Calculated properties

Formula, Space group, Case, Method, Remark, Surface energy [J/m2]
PtPd (110) surface, I4_1/amd, 5.6 Å thick film, rev-vdW-DF2, doubtful: it includes the strain energy of another functional's geometry, 2.2
PtCu6 (100) surface, C2/m, 8.6 Å thick film, DFT (r2SCAN), doubtful: it includes the strain energy of another functional's geometry, 1.6
ordered Sn0.5Si0.5O2 (100) surface, P-42_1m, 6.8 Å thick film, DFT (r2SCAN), -, 1.1
InGa3As3Sb, Cm, "(010) surface, 4.2 Å film", DFT-PBEsol, -, 0.5
In6AsP2Sb3, P31m, "(10-10) surface, 6.7 Å film", WC, doubtful: it includes the strain energy of another functional's geometry, 0.5
Sn3Bi2 (0001) surface, P-3m1, 7.0 Å thick film, r2SCAN+SOC, doubtful: it includes the strain energy of another functional's geometry, 0.1
ordered Zr0.5Ti0.5N (110) surface, P4/mmm, 6.7 Å thick film, PET-OMat-S (machine-learned potential), -, 1.1
NaInTe2 (101) surface, I4/mcm, 5.4 Å thick film, PBEsol+D3(BJ), doubtful: it includes the strain energy of another functional's geometry, 0.5
Ti2SiGe, P-6m2, "(010) surface, 7.0 Å film", DFT-PBE, doubtful: it includes the strain energy of another functional's geometry, 1.6
ordered Ga0.5Al0.5Sb (11-20) surface, R3m, 10.9 Å thick film, DFT-PBEsol, -, 0.6
MgHgZn2O4 (11-20) surface, P3m1, 8.4 Å thick film, WC, doubtful: it includes the strain energy of another functional's geometry, 1.0
zinc silicon diphosphide (11-20) surface, R3m, 3.8 Å thick film, DFT-PBEsol, -, 0.6
PdNiSi2 (010) surface, P2_1/m, 8.5 Å thick film, DFT-PBE, doubtful: it includes the strain energy of another functional's geometry, 1.6
CaBGeP (100) surface, P4/nmm, 6.0 Å thick film, MACE-MPA-0 (machine-learned potential), -, 0.6
ordered Sc0.8In0.2N (001) surface, I4/m, 9.1 Å thick film, PET-OMAD-S (machine-learned potential), -, 1.2
CoNi2Al3, Cmmm, "(010) surface, 12.3 Å film", DFT-PBE, -, 1.6
TaNiB2 (001) surface, Pnma, 4.1 Å thick film, MACE-MPA-0 (machine-learned potential), -, 2.9
B33 ZrNi (010) surface, Cmcm, 19.7 Å thick film, PET-OMAD-S (machine-learned potential), -, 1.4
CdTaVO6 (010) surface, Cm, 7.4 Å thick film, CHGNet 0.3.0 (machine-learned potential), -, 0.5
pyrite-type nickel disulphide (001) surface, -, 5.5 Å thick film, MACE-MPA-0 (machine-learned potential), -, 0.2
IrPtSi2 (010) surface, P2_1/m, 3.5 Å thick film, PET-OMAD-S (machine-learned potential), -, 1.6
CoNiSi4 (11-20) surface, R-3m, 7.5 Å thick film, DFT-PBEsol, -, 1.8
lead sulphite (010) surface, P2_1/m, 8.0 Å thick film, PET-OMat-S (machine-learned potential), -, 0.4
LaIrSi3 (100) surface, I4mm, 8.5 Å thick film, PET-OMat-S (machine-learned potential), -, 1.2
cubic scandium(III) nitride (001) surface, -, 6.7 Å thick film, PET-OMAD-S (machine-learned potential), -, 1.4
L10 MgIn (110) surface, -, 9.3 Å thick film, PW91, doubtful: it includes the strain energy of another functional's geometry, 0.5
B2 caesium bromide (110) surface, -, 6.0 Å thick film, PBE+D3(BJ), doubtful: it includes the strain energy of another functional's geometry, 0.2
CuPt-ordered Ga0.5Al0.5As (11-20) surface, -, 10.0 Å thick film, DFT (r2SCAN), doubtful: it includes the strain energy of another functional's geometry, 0.8
hafnium(IV) oxide (100) surface, P4_2/nmc, 9.0 Å thick film, revPBE, doubtful: it includes the strain energy of another functional's geometry, 1.3
O3-type sodium cobalt oxide (11-20) surface, -, 5.9 Å thick film, PET-OMAD-S (machine-learned potential), -, 1.8
Mg2HgZn2Te5 (11-20) surface, R3m, 6.8 Å thick film, PET-OMat-S (machine-learned potential), -, 0.2
CdHgZnTe3 (100) surface, Imm2, 6.7 Å thick film, RPBE, doubtful: it includes the strain energy of another functional's geometry, 0.1